{"compound": "bare Ag(111) substrate", "system": "ordered monolayer of the thiol C7H8S (R-SH → RS* + ½ H2, R = benzyl), 2-molecule cell, 4.63 molecules/nm²", "method": "optB88-vdW on rev-vdW-DF2 geometries", "remark": "not checked against measurements; without the metal adatoms that real thiolates bind", "reaction energy per molecule relative to the uncoated surface and gas-phase molecules (negative = favorable) [eV]": -1.33}